DFT results

PdCo (No. 63); r²SCAN+DMFT at 600 K with a fixed double counting, paramagnetic; gap in the paramagnetic DMFT spectral function: 0.0 eV; largest single-axis instantaneous local moment from dynamical mean-field theory: 1.84 μ_B; DMFT long-time local moment along one axis in the paramagnetic state, maximum over sites: 1.47 μ_B [measured: Pd0.5Co0.5 (alloy): band gap 0 eV (metallic, no gap)]
Heusler GaTiFe2; DFT-r2SCAN; total magnetic moment per atom: 0.92 Bohr magnetons per atom
NiSn2 (Fm-3m); DFT-r2SCAN; mass density: 8.17 g cm⁻³; crystal binding energy relative to isolated atoms: 3.85 eV/atom; DOS(EF): 0.367 per eV per atom
SnHf (No. 198); DFT-PBEsol; mass density: 11.26 g cm⁻³; signed distance to the hull of all other phases (positive above): 103 meV per atom; DOS(EF): 0.89 per eV per atom